DFT results

Task: estimate the CCSD(T)//ωB97X-D3(BJ) result for the gas-phase EI fragmentation HCHO + e⁻ → [CH2]⁺ + O + 2e⁻ (remark: not checked against measurements).
Answer: thermochemical threshold energy at 0 K 17.96 eV

Task: estimate the r2SCAN+rVV10 result for an amorphous HfO2 surface with a starting OH density of 6.7 nm⁻², of which 0.8 nm⁻² has been replaced by bromine (1.20 nm² cell) (remark: one patch of a glass that a learned potential made).
Answer: highest occupied level of the slab's upper half (relative to vacuum) -6.97 eV and lowest unoccupied level of the slab's upper half (relative to vacuum) -1.96 eV

Task: estimate the r2SCAN+rVV10 + harmonic transition-state theory on rescaled rev-vdW-DF2 geometries and vibrations result for O penetration into Rh(111) (1.8 O atoms/nm², from its most stable site up to 2.15 Å deep to that 2.15 to 4.3 Å deep) (remark: the slab may have a lower magnetic state).
Answer: log10 of the rate constant in s⁻¹ (200 °C) -12.5, log10 of the rate constant in s⁻¹ (300 °C) -8.0 and log10 of the rate constant in s⁻¹ (400 °C) -4.8

Task: estimate the rev-vdW-DF2 result for the reaction RuCp(CO)* → Ru(CO)* + (Cp)* on Ru(10-11) (remark: DFT didn't follow the whole path).
Answer: Ru-C distance in the transition state (breaking bond) 3.28 Å, magnitude of the transition state's imaginary frequency (rigid slab) 43 cm-1, net Bader charge on the adsorbate in the transition state -0.82 e and zero-point correction to the forward barrier -0.11 eV

Q: What does r2SCAN-D4//ωB97X-D3(BJ) give for the gas-phase reaction RuCp2 + Si(OH)3(Si(OH)3) → Ru(Si(OH)3)Cp + Si(OH)3(cyclo[CHCHCHCHCH]) (second reactant: a molecular model of an oxygen vacancy, which is an Si-Si bond; surface modeled: silica) (remark: not checked against measurements; the new group bends back onto the metal, which a surface may not allow)?
A: The reaction enthalpy at 298 K is 273.1 kJ/mol.

Task: estimate the rev-vdW-DF2 result for Ru(CH3NC(CH3)NCH2)(Me-amd)(CO)2 adsorbed on Al-terminated RuAl(100) (Me-amd: N,N'-dimethylacetamidinate) (remark: some starts fell apart, so it may be short-lived).
Answer: longest Ru-C bond length within the adsorbate 2.37 Å and longest C-O bond length within the adsorbate 1.20 Å

Task: estimate the r²SCAN result for an In atom (bonded to 6 O; 3.82 Å from the defect) at an O vacancy holding one H (charge +1; as H on metal; the missing O was bonded to 1 In, 1 Ga and 1 Zn; nearest metals Ga at 2.0 Å, Zn at 2.0 Å, In at 2.2 Å, In at 3.2 Å and In at 3.3 Å) in amorphous In-Ga-Zn oxide (In:Ga:Zn = 4:2:3) (remark: such values missed their lab check, which had only other elements; a learned potential made the glass; includes a lasting rearrangement of the glass).
Answer: quadrupole coupling C_Q of ¹¹⁵In 156 MHz and field-gradient asymmetry η 0.37

Q: What does r2SCAN+rVV10 give for SiH2(NEt2)2 adsorbed on hydroxylated hexagonal La2O3(0001), with 10.0 OH per nm² (coverage 0.83 per nm², intact) (remark: one of several forms of this termination; the surface is metastable, as it has a lower form; a bond of the surface opens)?
A: The deformation energy of the surface is 1.17 eV, the deformation energy of the adsorbate is 1.91 eV, the interaction energy of the deformed adsorbate and surface is -4.50 eV and the nonlocal dispersion term of the adsorption energy is -0.78 eV.

Task: estimate the r²SCAN result for an In atom (bonded to 6 O at 2.00 to 2.46 Å) in indium gallium oxide (amorphous, 2 In per 1 Ga) (defect-free, quenched sample 2) (remark: such values missed their lab check, which had only other elements; a learned potential made the glass).
Answer: quadrupole coupling C_Q of ¹¹⁵In -303 MHz and field-gradient asymmetry η 0.78

Q: What does HISS give for low-density amorphous InGaZnO4 (5.53 g/cm³) with one O atom replaced by N (at an O site originally bonded to Ga at 1.88 Å, Zn at 1.96 Å, Zn at 2.03 Å, Zn at 2.12 Å, Fermi level at the conduction band minimum, against ½N2 and ½O2) (remark: a learned potential made the glass; not checked against measurements, and a related check on crystals missed; one site in one model; includes a lasting rearrangement of the glass)?
A: The formation energy (charge +1) is 5.59 eV.

Q: What does rev-vdW-DF2//r2SCAN+rVV10 give for the reaction MoCl5 → MoCl4* + Cl* at a full inhibitor layer of trimethoxy(propyl)silane (bound by Si(nPr)(OMe)3 → SiC5H13O2* + CH3O*; 1.3 per nm²), less one molecule per cell, on bare C54-TiSi2(001) (1.57 nm² cell) (remark: not checked against measurements; from a constrained structure, not a true saddle; the slab has a lower form)?
A: The transition-state energy (relative to the separated reactants) is -7.40 eV, the activation barrier (from the adsorbed state) is 0.10 eV and the shift of the transition-state energy by the inhibitor (inhibited less uninhibited surface, each at its best site) is -0.59 eV.

Q: What does ωB97M-V//ωB97X-D3(BJ) give for bond cleavage in gaseous WClBr2⁻ yielding WBr2⁻ and a neutral Cl atom (remark: not checked against measurements; a ground state's spin is unsure)?
A: The dissociation energy at 0 K is 4.47 eV.

Task: estimate the r2SCAN+rVV10 result for EtSH adsorbed on bare NiSi(010), in the setting Pnma, whose b is the shortest axis (coverage 0.89 per nm², intact) (remark: the thin slab distorts; the surface is metastable, as it has a lower form; at best metastable, as a reacted form is lower in r2SCAN+rVV10).
Answer: net Bader charge on the adsorbate 0.07 e and work function change on adsorption -0.90 eV

Q: What does HSE06 give for interstitial Zr inside the layer in free-standing monolayer 1T-ZrSe2 (remark: a shallow level, mostly set by the cell's size; depends on the cell's size; such values missed their lab check)?
A: The transition level above valence band (+2/+1) is 0.78 eV, the transition level below conduction band (+2/+1) is 0.42 eV and the transition level relative to the vacuum level (+2/+1) is -5.39 eV.

Task: estimate the r2SCAN+rVV10 result for a Ge atom (in C6H20GeHfN3O3; bonded to 3 O, and to O of the surface) of the adsorbed product of the step Ge-O-H* + Hf(NMe2)4 → Ge-O-Hf(NMe2)3* + HNMe2 (earlier: GeCl4 binds at O-H and loses Cl as HCl, then H2O replaces the grafted group's Cl with OH, releasing HCl (three times)) on (101) surface of α-cristobalite SiO2 with a single-silanol density of 4.9 nm⁻² (coverage 0.61 per nm²) (remark: the product may have lower forms).
Answer: shortest bond length Ge-O 1.74 Å, longest bond length Ge-O 1.76 Å, bond length Ge-O (to the surface) 1.74 Å and height above the adsorbate-free surface's top heavy atom 1.2 Å

Task: estimate the HSE06 on r2SCAN geometries result for the recoil ejection of F from the surface of surface obtained by adding 1.7 HF units per nm² to clean Si(100) with p(2×2) dimer buckling (kick along the outward normal to the F atom, which has 1 F-Si bond to the surface and is outermost, 1.18 nm² cell at 0 K) (remark: the same calculation in r2SCAN missed its lab check on differences between elements' cohesive energies).
Answer: frozen-atom removal energy (to take neutral F far away with every atom frozen) 5.70 eV

Q: What does r2SCAN+rVV10 give for the reaction O-H* + Hf(MeCp)2Me2 → O-Hf(MeCp)2Me* + CH4 (Hf(MeCp)2Me2 = dimethylbis(methylcyclopentadienyl)hafnium) on amorphous WO3 with an OH density of 4.1 nm⁻², as a model of native W oxide (1.46 nm² cell) (remark: this method missed its lab check on barriers; one patch of a glass that a learned potential made)?
A: The activation barrier (from the adsorbed state) is 0.27 eV and the transition-state energy (relative to the separated reactants) is -0.72 eV.

Q: What does r2SCAN with HSE06 band edges give for an interstitial Pt atom in cubic Y2O3 in No. 206 (remark: a lower state may be missing; such peaks were too low in GaN)?
A: The emission peak if radiative (electron capture at charge +2) is 1.36 eV.

Task: estimate the ωB97M(2) with measured sublimation enthalpies result for the reaction IrCl(CO)3(g) + HCOOH(g) → Ir(s) + CO2(g) + 3 CO(g) + 1/2 H2(g) + HCl(g) (remark: the same calculation in ωB97M-V missed its lab check).
Answer: reaction enthalpy at 298 K 1.65 eV

Task: estimate the HSE06 on r2SCAN geometries result for a Zn atom (bonded to 4 O; 2.43 Å from the defect) at interstitial H (charge -1; as a hydroxyl; nearest metals Zn at 2.4 Å, Zn at 2.4 Å, In at 2.6 Å, In at 2.7 Å and In at 2.9 Å) in amorphous 3:1:2 indium-gallium-zinc oxide (remark: such values missed their lab check; a learned potential made the glass; the structure isn't a minimum in HSE06; it may ionize in a larger cell; metals trap two of the electrons, and in HSE06 such forms are almost never as stable as charge +1; includes a lasting rearrangement of the glass).
Answer: quadrupole coupling C_Q of ⁶⁷Zn 27.5 MHz

Task: estimate the r2SCAN+rVV10 result for the reaction Al* + BBr3(g) → [1 B in Al's place]* + AlBr3(g) at a top Al atom (originally bonded to 3 O) on bare amorphous Al2O3 (1.11 nm² cell) (remark: not checked against measurements; one patch of a glass that a learned potential made).
Answer: reaction energy of the conversion -1.71 eV

Task: estimate the RPBE on r2SCAN+rVV10 geometries result for single Zn atom on a freestanding h-BN sheet, one layer thick, with one B atom removed (remark: the same calculation in r2SCAN+rVV10 missed its lab check).
Answer: binding energy (at its deepest site, against the free atom, positive if bound) 4.01 eV, energy relative to the free atom (at the transition state for passing through) -3.19 eV, energy relative to an adatom on the pristine sheet (at its deepest site) -4.11 eV and energy relative to an adatom on the pristine sheet (at the transition state for passing through) -3.29 eV

Task: estimate the r²SCAN result for an interstitial H atom in Ni3Al in No. 221 (most stable site, H next to 6 Ni) (remark: run without spin, though r2SCAN would give the crystal moments).
Answer: Bader charge of H -0.21 e and Bader volume of H 2.6 Å³

Q: What does optB88-vdW//rev-vdW-DF2 give for cyclo[C(CH2CH3)(SiCl)CHCHCHCH]* decomposition to adsorbed ethylcyclopentadienyl and SiCl* over Si-terminated NiSi2(111) (remark: the same calculation in rev-vdW-DF2 missed its lab check; no saddle, as the path falls straight to the products)?
A: The energy of the proposed path's top above the adsorbed reactant is 0.34 eV.